Simulation summary

NaBa$_{2}$Cu$_{3}$S$_{5}$ in C2/m by PBE0 -> calculated band gap 2.4 eV
Tl$_{4}$Nb$_{2}$S$_{11}$ in P$\bar{1}$ by revTPSS -> lattice constant a 7.939 Å, lattice constant b 9.017 Å, lattice constant c 13.135 Å, cell angle α 72.96 degrees, cell angle β 88.96 degrees, cell angle γ 85.00 degrees